Computed values

Calculations on Mn2ZrSnO6 in R3 with MACE-MPA-0 (machine-learned potential) yield a Hill shear modulus of 63.18 GPa, an E_Hill of 168.3 GPa, a single-crystal elastic constant C11 of 273.6 GPa, a single-crystal elastic constant C12 of 142.9 GPa, a single-crystal elastic constant C13 of 119.7 GPa and a single-crystal elastic constant C33 of 212.4 GPa.

Calculations on ZnCd2WN4 in Pc (+1.5% biaxial strain in the (001) plane) with PBEsol yield a hole effective mass (harmonic mean over directions) of 1.230 m_0, a strain-induced change in total energy of 3.614 meV per atom and a mean in-plane normal stress in the tension-positive convention of 2.851 GPa.

Calculations on GeBiSbSe4 in I-4m2 with PET-OMat-S (machine-learned potential) yield an average volume per atom of 27.8 Å^3/atom.

With LDA, we obtain for a sheet of Hf4ZrS10 (+1% uniaxial strain in its plane, at right angles to a shortest lattice vector) an a of 3.568 Å, a lattice parameter b of 31.23 Å, an average nearest-neighbor distance ⟨dNN⟩ of 2.514 Å, a geometric thickness (center to center of the outermost atoms) of 2.875 Å, a minimum first-shell distance around Zr of 2.526 Å and a longest Zr–X distance (X = first-shell neighbor) of 2.540 Å.

With PET-OMAD-S (machine-learned potential), we obtain for SnGe3S4 in Cmmm an average volume per atom of 20.2 Å^3/atom.

With PET-MAD-S 1.6 (machine-learned potential), we obtain for AlInSb2 in Ima2 an enthalpy of formation of -0.24 eV/atom.

With LDA, we obtain for ScInZn3O6 in R3m (lattice parameters set to Zn3InGaO6 values) an effective mass of electrons of 0.26 m_0.

Calculations on WMoCo6 in P-6m2 with PET-OMat-S (machine-learned potential) yield an enthalpy of formation of -0.08 eV/atom.

Calculations on V4MoP5 in R-3m (at 8 GPa) with PBEsol yield a calculated bandgap of 0.00 eV.

Calculations on Au3Cl2Br in Immm with PET-OMat-S (machine-learned potential) (remark: without LO-TO splitting) yield a maximum zone-center phonon frequency (no LO-TO splitting) of 156 cm-1.

Calculations on MnCaN2 in P63/mmc (magnetic ordering: ferromagnetic) with rSCAN yield a largest local spin magnetic moment μ_spin of 3.045 μB.

Calculations on ReVS2Te2 in P-6m2 with r2SCAN (remark: doubtful: it includes the strain energy of another functional's geometry) yield an enthalpy of formation of -0.36 eV/atom.